Computed values

tetragonal Ba1 Cl1 F1 (P4/nmm)
functional: HSE06 hybrid DFT
theoretical VBM–CBM gap: 6.8 eV

tetragonal Ga1 Ni2 Ta1 (P4/mmm)
functional: HSE06 hybrid DFT
remark: doubtful: it includes the strain energy of another functional's geometry
ΔHf: -0.3 eV atom⁻¹

trigonal Hg1 Se1 Sn1 (P3m1)
functional: optPBE-vdW
ΔHf: -0.3 eV atom⁻¹

Cd3Mg2S4Te (R3m)
functional: TM
electron effective mass: 0.17 m₀

tetragonal Al2 Mo3 (P4/mbm)
functional: HSE06 hybrid DFT
DOS within ~0.2 eV of EF: 0.588 states/eV per atom

cubic Hf3 N1 Ti1 (Pm-3m)
functional: r2SCAN meta-GGA
volume: 18 A^3/atom

orthorhombic Ag1 Se3 Sr1 Y1 (Cmcm)
functional: r2SCAN meta-GGA
lowest q = 0 optical phonon frequency ν_opt (minus sign if imaginary): 40.81 cm⁻¹

cubic Cu1 Hf1 Nb1 Ta1 (F-43m)
functional: GGA-PBEsol
second-order elastic constant C44: 83.60 GPa
polarization-averaged intraband plasma energy: 4.866 eV
direction-averaged ρλ: 9.251 10⁻¹⁶ Ω m²
Poisson's ratio from the Hill-averaged bulk and shear moduli: 0.335
longitudinal wave velocity of the polycrystalline aggregate: 4.420 km/s
isotropic aggregate VS: 2.200 km/s

monoclinic H2 Li1 O3 P1 S1 (Cm)
functional: r2SCAN50
theoretical minimum vertical band gap: 8.676 eV

orthorhombic Al1 Ga1 N3 Sc1 (Imm2), -3% biaxial strain in the (001) plane
functional: B1WC
theoretical VBM–CBM gap: 2.5 eV

KInS (P21/m)
functional: GGA-PBEsol
ΔHf: -0.7 eV atom⁻¹

rhombohedral C1 Hf2 Sn1 (R-3m)
functional: r2SCAN meta-GGA
phonon contribution to the basal-plane electrical resistivity at room temperature: 17.02 μΩ-cm
c-axis resistivity due to electron-phonon scattering at room temperature: 62.33 μΩ-cm
λep: 0.546
electronic mean free path ℓ at room temperature: 5.813 nm

tetragonal C4 Ti3 W1 (I4/mmm)
functional: r2SCAN meta-GGA
ΔHf: -0.9 eV atom⁻¹

tetragonal Br4 Hg1 Li2 (P-42m)
functional: GGA-PBEsol
lowest q = 0 optical phonon frequency ν_opt (minus sign if imaginary): 34.14 cm⁻¹
orientationally averaged electronic relative permittivity εr,∞: 3.704
n∞ (orientational average): 1.925
birefringence (ne − no): 0.006

Cs2LaBiSe4 (P2/m)
functional: GGA-PBEsol
volume: 34 A^3/atom

hexagonal Ge1 Ru1 (P6/mmm)
functional: r2SCAN+rVV10
DOS within ~0.2 eV of EF: 1.084 states/eV per atom

monoclinic Co1 O6 Sr3 (C2/m)
functional: r2SCAN meta-GGA
D_calc: 5.028 g/cm³
avg. NN distance rNN: 2.025 angstrom
unit cell dimension a: 9.795 angstrom
lattice parameter b: 5.678 angstrom
unit-cell edge length c: 5.922 angstrom
β (conventional cell): 123.1 deg

Zr3InC (Pm-3m)
functional: HSE06 hybrid DFT
Poisson's ratio from the Hill-averaged bulk and shear moduli: 0.253
longitudinal wave velocity of the polycrystalline aggregate: 6.049 km/s
isotropic aggregate VS: 3.479 km/s
θD from elastic constants: 432.3 K

Ga5PAsSb3 (R3m), -0.8% biaxial strain in the (10-10) plane
functional: r2SCAN meta-GGA
lowest q = 0 optical phonon frequency ν_opt (minus sign if imaginary): 37.13 cm⁻¹

hexagonal Fe1 Sb1 V1 (P63/mmc)
functional: optB86b-vdW
remark: doubtful
spin polarisation near the Fermi level: 10.66 %
largest on-site spin moment: 0.263 μB

monoclinic Ca1 K2 S4 Sn2 (C2/m)
functional: GGA-PBEsol
bulk modulus B: 20 GPa

BaYPt2 (Amm2)
functional: HSE06 hybrid DFT
DOS within ~0.2 eV of EF: 0.391 states/eV per atom
average Fermi velocity: 5.385 10⁵ m/s

monoclinic ordered ZnSe0.25S0.5Te0.25 (Cm)
functional: DFT-LDA
remark: doubtful: it includes the strain energy of another functional's geometry
ΔHf: -0.6 eV atom⁻¹

AgTlSe2 (C2/m)
functional: HSE06 hybrid DFT
DOS within ~0.4 eV of EF: 0.409 states/eV per atom

Ba2CdTeO6 (R-3), +3.6% biaxial strain in the (0001) plane, other dimensions held
functional: GGA-PBEsol
lowest q = 0 optical phonon frequency ν_opt (minus sign if imaginary): 69.35 cm⁻¹

hexagonal C2 Ga1 Nb4 P1 (P-6m2)
functional: r2SCAN meta-GGA
ΔHf: -0.8 eV atom⁻¹

rhombohedral Ag3 Cs3 Sb2 (R-3m)
functional: GGA-PBEsol
volume: 36 A^3/atom

Cu2InAlSe4 (I-4), +1.5% biaxial strain in the (001) plane
functional: HSE06 hybrid DFT
theoretical VBM–CBM gap: 1.5 eV

tetragonal At3 Ga2 (I41/amd)
functional: vdW-DF-cx
theoretical VBM–CBM gap: 0.0 eV

Ti3ZrC4 (P-6m2)
functional: r2SCAN meta-GGA
theoretical VBM–CBM gap: 0.0 eV

Ca6MgCd3Ga2 (I4mm)
functional: GGA-PBEsol
DOS within ~0.4 eV of EF: 0.594 states/eV per atom
isotropic shear modulus μ (Hill approximation): 24.50 GPa
Young's modulus E in the Hill approximation: 59.82 GPa
second-order elastic constant C11: 73.83 GPa
second-order elastic constant C12: 6.96 GPa
second-order elastic constant C13: 27.21 GPa

hexagonal As1 Au1 Ba1 (P-6m2)
functional: rSCAN
ΔHf: -1.0 eV atom⁻¹